DFT results

| formula | space group | method | remark | result |
|---|---|---|---|---|
| AgAsS | Pnma, No. 62 | HSE06 with spin–orbit coupling | - | a-axis electrical conductivity per relaxation time σ/τ of the undoped material at room temperature 5.8e-06 ×10¹⁸ per Ω m s; a-axis electrical conductivity per relaxation time σ/τ of the undoped material at 600 K 0.0055 ×10¹⁸ per Ω m s; a-axis electrical conductivity per relaxation time σ/τ of the undoped material at 900 K 0.076 ×10¹⁸ per Ω m s; σ<sub>b</sub>/τ (undoped, 300 K) 4.4e-05 ×10¹⁸ per Ω m s; σ<sub>b</sub>/τ (undoped, 600 K) 0.042 ×10¹⁸ per Ω m s; σ<sub>b</sub>/τ (undoped, 900 K) 0.54 ×10¹⁸ per Ω m s |
| Sr<sub>2</sub>BaAs<sub>4</sub> | Fdd2, No. 43 | r2SCAN with spin–orbit coupling | The undoped crystal's own electrons and holes change the coefficient by 10 μV/K or more up to 10¹⁸ per cm³ at 600 K and up to 10¹⁹ at 900 K, and the second set's often at heavier doping and lower temperature too. Those values, of which some even have their sign reversed, hang on the gap, and on giving electrons and holes the same relaxation time. r2SCAN usually makes a gap too narrow. HSE06 gives these bands a gap of 1.11 eV | a-axis electrical conductivity per relaxation time σ/τ of the undoped material at 600 K 0.0086 ×10¹⁸ per Ω m s; a-axis electrical conductivity per relaxation time σ/τ of the undoped material at 900 K 0.19 ×10¹⁸ per Ω m s; σ<sub>b</sub>/τ (undoped, 600 K) 0.0016 ×10¹⁸ per Ω m s; σ<sub>b</sub>/τ (undoped, 900 K) 0.036 ×10¹⁸ per Ω m s; conductivity-to-relaxation-time ratio (undoped, c direction, 600 K) 0.0025 ×10¹⁸ per Ω m s; conductivity-to-relaxation-time ratio (undoped, c direction, 900 K) 0.060 ×10¹⁸ per Ω m s |
| D023 InPd<sub>3</sub> | - | r2SCAN with spin–orbit coupling | The undoped crystal's own electrons and holes change the coefficient by 10 μV/K or more up to 10²¹ per cm³ at 300 K, up to 10²¹ at 600 K and up to 10²¹ at 900 K, and the second set's often at heavier doping and lower temperature too. Those values, of which some even have their sign reversed, hang on the overlap, and on giving electrons and holes the same relaxation time | ratio of electrical conductivity to relaxation time at room temperature without doping 200 ×10¹⁸ per Ω m s; ratio of electrical conductivity to relaxation time at 600 K without doping 200 ×10¹⁸ per Ω m s; ratio of electrical conductivity to relaxation time at 900 K without doping 200 ×10¹⁸ per Ω m s |
| hafnium diphosphide | Pnma, No. 62 | r2SCAN with spin–orbit coupling | The undoped crystal's own electrons and holes change the coefficient by 10 μV/K or more up to 10²¹ per cm³ at 300 K, up to 10²¹ at 600 K and up to 10²¹ at 900 K, and the second set's often at heavier doping and lower temperature too. Those values, of which some even have their sign reversed, hang on the overlap, and on giving electrons and holes the same relaxation time. r2SCAN can close a real gap. HSE06 gives these bands no gap | a-axis electrical conductivity per relaxation time σ/τ of the undoped material at room temperature 120 ×10¹⁸ per Ω m s; a-axis electrical conductivity per relaxation time σ/τ of the undoped material at 600 K 110 ×10¹⁸ per Ω m s; a-axis electrical conductivity per relaxation time σ/τ of the undoped material at 900 K 110 ×10¹⁸ per Ω m s; σ<sub>b</sub>/τ (undoped, 300 K) 95 ×10¹⁸ per Ω m s; σ<sub>b</sub>/τ (undoped, 600 K) 98 ×10¹⁸ per Ω m s; σ<sub>b</sub>/τ (undoped, 900 K) 100 ×10¹⁸ per Ω m s |
| PbBa | Cmcm, No. 63 | HSE06 with spin–orbit coupling | - | a-axis electrical conductivity per relaxation time σ/τ of the undoped material at room temperature 90 ×10¹⁸ per Ω m s; a-axis electrical conductivity per relaxation time σ/τ of the undoped material at 600 K 90 ×10¹⁸ per Ω m s; a-axis electrical conductivity per relaxation time σ/τ of the undoped material at 900 K 91 ×10¹⁸ per Ω m s; σ<sub>b</sub>/τ (undoped, 300 K) 23 ×10¹⁸ per Ω m s; σ<sub>b</sub>/τ (undoped, 600 K) 24 ×10¹⁸ per Ω m s; σ<sub>b</sub>/τ (undoped, 900 K) 26 ×10¹⁸ per Ω m s |
| stannite ZnCu<sub>2</sub>SiTe<sub>4</sub> | - | r2SCAN with spin–orbit coupling | The undoped crystal's own electrons and holes change the coefficient by 10 μV/K or more up to 10¹⁹ per cm³ at 600 K and up to 10¹⁹ at 900 K, and the second set's often at heavier doping and lower temperature too. Those values, of which some even have their sign reversed, hang on the gap, and on giving electrons and holes the same relaxation time. r2SCAN usually makes a gap too narrow. HSE06 gives these bands a gap of 0.84 eV | a-axis electrical conductivity per relaxation time σ/τ of the undoped material at room temperature 0.0014 ×10¹⁸ per Ω m s; a-axis electrical conductivity per relaxation time σ/τ of the undoped material at 600 K 0.13 ×10¹⁸ per Ω m s; a-axis electrical conductivity per relaxation time σ/τ of the undoped material at 900 K 0.82 ×10¹⁸ per Ω m s; conductivity-to-relaxation-time ratio (undoped, c direction, 300 K) 0.0012 ×10¹⁸ per Ω m s; conductivity-to-relaxation-time ratio (undoped, c direction, 600 K) 0.11 ×10¹⁸ per Ω m s; conductivity-to-relaxation-time ratio (undoped, c direction, 900 K) 0.67 ×10¹⁸ per Ω m s |
| Y<sub>2</sub>GeTaN<sub>5</sub> | Cmc2<sub>1</sub>, No. 36 | HSE06 with spin–orbit coupling | - | a-axis electrical conductivity per relaxation time σ/τ of the undoped material at 600 K 0.00011 ×10¹⁸ per Ω m s; a-axis electrical conductivity per relaxation time σ/τ of the undoped material at 900 K 0.0084 ×10¹⁸ per Ω m s; σ<sub>b</sub>/τ (undoped, 600 K) 2.6e-05 ×10¹⁸ per Ω m s; σ<sub>b</sub>/τ (undoped, 900 K) 0.0020 ×10¹⁸ per Ω m s; conductivity-to-relaxation-time ratio (undoped, c direction, 600 K) 5.6e-05 ×10¹⁸ per Ω m s; conductivity-to-relaxation-time ratio (undoped, c direction, 900 K) 0.0041 ×10¹⁸ per Ω m s |
| CdHg<sub>2</sub>Te<sub>2</sub>S | Cmc2<sub>1</sub>, No. 36 | HSE06 with spin–orbit coupling | - | ratio of electrical conductivity to relaxation time at room temperature without doping 0.00012 ×10¹⁸ per Ω m s; ratio of electrical conductivity to relaxation time at 600 K without doping 0.033 ×10¹⁸ per Ω m s; ratio of electrical conductivity to relaxation time at 900 K without doping 0.27 ×10¹⁸ per Ω m s |
| ordered Mg<sub>2</sub>Ge<sub>0.5</sub>Si<sub>0.5</sub> | P4/mmm, No. 123 | r2SCAN with spin–orbit coupling | The undoped crystal's own electrons and holes change the coefficient by 10 μV/K or more up to 10¹⁹ per cm³ at 600 K and up to 10²⁰ at 900 K, and the second set's often at heavier doping and lower temperature too. Those values hang on the gap, and on giving electrons and holes the same relaxation time. r2SCAN usually makes a gap too narrow. HSE06 gives these bands a gap of 0.39 eV | ratio of electrical conductivity to relaxation time at room temperature without doping 0.0055 ×10¹⁸ per Ω m s; ratio of electrical conductivity to relaxation time at 600 K without doping 0.31 ×10¹⁸ per Ω m s; ratio of electrical conductivity to relaxation time at 900 K without doping 1.6 ×10¹⁸ per Ω m s |
| Ni<sub>9</sub>Ti<sub>2</sub>Zr | R-3m, No. 166 | HSE06 with spin–orbit coupling | - | ratio of electrical conductivity to relaxation time at room temperature without doping 120 ×10¹⁸ per Ω m s; ratio of electrical conductivity to relaxation time at 600 K without doping 130 ×10¹⁸ per Ω m s; ratio of electrical conductivity to relaxation time at 900 K without doping 130 ×10¹⁸ per Ω m s |
| CsAuNH<sub>3</sub> | C2/c, No. 15 | HSE06 with spin–orbit coupling | - | ratio of electrical conductivity to relaxation time at 600 K without doping 0.00027 ×10¹⁸ per Ω m s; ratio of electrical conductivity to relaxation time at 900 K without doping 0.014 ×10¹⁸ per Ω m s |
| BaP<sub>2</sub> | P2<sub>1</sub>/c, No. 14 | r2SCAN with spin–orbit coupling | The undoped crystal's own electrons and holes change the coefficient by 10 μV/K or more up to 10¹⁸ per cm³ at 600 K and up to 10¹⁹ at 900 K, and the second set's often at heavier doping and lower temperature too. Those values hang on the gap, and on giving electrons and holes the same relaxation time. r2SCAN usually makes a gap too narrow. HSE06 gives these bands a gap of 1.12 eV | ratio of electrical conductivity to relaxation time at 600 K without doping 0.0036 ×10¹⁸ per Ω m s; ratio of electrical conductivity to relaxation time at 900 K without doping 0.080 ×10¹⁸ per Ω m s |